Calculated properties

InSbSe₃ [R3m], -1.5% biaxial strain parallel to (0001) by mBJ (remark: doubtful) => CBM effective mass 0.20 m0
Ba2TiSnO6 [P4/mmm] by LDA => CBM effective mass 0.27 m0
InGa₂N₃ [R3], uniaxially strained by -0.8% along [0001] by r2SCAN => CBM effective mass 0.12 m0
BiSb₅Te₉, 2D sheet by LAK => CBM effective mass 0.11 m0
HAlO2 [Pa-3], +0.8% uniaxial strain along [001] by LDA => CBM effective mass 0.38 m0
HfZr3O8 [Cmmm] by PBEsol (remark: doubtful) => CBM effective mass 0.82 m0
ordered Cs₀.₅K₀.₅GeBr₃ [Pm], uniaxially strained by -3% along [100] by PBEsol => CBM effective mass 0.50 m0
Sn3SiO8 [Immm] by r2SCAN => CBM effective mass 0.25 m0
Hf₃Si₃N₈ [P-6] by optB88-vdW => CBM effective mass 0.43 m0
ordered Mg₀.₅Zn₀.₅O [P3m1], -1% biaxial strain parallel to (0001) by PBE => CBM effective mass 0.26 m0
ordered Hf₀.₂₅Zr₀.₅Ti₀.₂₅O₂ [I-42m] by PBE => CBM effective mass 2.97 m0
ordered In₀.₇₅Al₀.₂₅N [Pm] by r2SCAN+D3(BJ) => CBM effective mass 0.11 m0
Al₂GaPAs₂ [Imm2] by PBE (remark: doubtful) => CBM effective mass 0.22 m0
vanadium(V) oxyfluoride (VOF₃) [Pnc2], -0.75% biaxial strain parallel to (100) by PBE+D3(BJ) (remark: doubtful) => CBM effective mass 5.28 m0
ordered Sc₀.₆Ga₀.₄N [R-3m], in the Sc₃In₂N₅ lattice by WC => CBM effective mass 0.48 m0
phenacite-type germanium nitride by PBEsol => CBM effective mass 0.24 m0
Bi₂Mg₂Ca [P-3m1] by LDA (remark: doubtful) => CBM effective mass 0.28 m0
MnCuO₂ [P-1], under an applied pressure of 1.5 GPa by PBE => CBM effective mass 0.90 m0
PbSbS₂Br [C2/m], uniaxially strained by +2% along [100] by PBE => CBM effective mass 0.32 m0
Bi₂Mg₂Ba [P-3m1] by TPSS => CBM effective mass 0.05 m0
GeZr₂O₆ [C2] by PBE => CBM effective mass 0.70 m0
ordered W₀.₅Mo₀.₅SSe [P-3m1], uniaxially strained by -0.5% along [1-100] by GFN1-xTB (tight binding) (remark: doubtful: it relaxed to a cell whose proportions differ from the given one's by over 8%) => CBM effective mass 0.98 m0
ordered Cd₀.₅Zn₀.₅S₀.₇₅Se₀.₂₅ [Pmm2] by LDA => CBM effective mass 0.12 m0
As₂STe₂, 2D sheet by PBEsol => CBM effective mass 0.09 m0
ordered YSc₁.₅In₀.₅N₃ [Cm], -3.6% biaxial strain parallel to (001) by PBE (remark: doubtful: the gap is so narrow that the bands may be inverted) => CBM effective mass 0.25 m0
SiO2 [Cc], -4.5% uniaxial strain along [100], other dimensions held by PBE+D3 => CBM effective mass 0.71 m0; vs experiment: SiO2 (amorphous): electron mass = 0.5 m_e (film, tunnelling effective mass, thermally grown thin oxide, Fowler-Nordheim tunnelling)
Pb3HfTi2O9 [Cmmm] by BLYP (remark: doubtful) => CBM effective mass 0.80 m0
potassium aluminum molybdate (KAlMo₂O₈) [P-3m1], +1.2% biaxial strain parallel to (0001) by PBE (remark: doubtful) => CBM effective mass 3.95 m0
Sb₂SSeI₂ [Pmn2₁], -3% (001) biaxial strain, out-of-plane dimension fixed by PBEsol+D3(BJ) => CBM effective mass 0.25 m0
low-cristobalite gallium phosphate, uniaxially strained by +0.8% along [010] by PBEsol => CBM effective mass 0.54 m0
GaAl2N2P [P21], on the lattice of GaAl2N2As by PBE => CBM effective mass 0.21 m0
Hf₂LaKSe₆ [P4/mmm] by r2SCAN => CBM effective mass 0.25 m0